First-principles data

HfZrTi6N8 (hafnium zirconium titanium nitride) (P2/m, #10) by r2SCAN+rVV10 (remark: doubtful: it includes the strain energy of another functional's geometry) => energy relative to the composition-weighted average of ZrTi3N4 and HfTi3N4 in their R-3m forms 0.817 meV/atom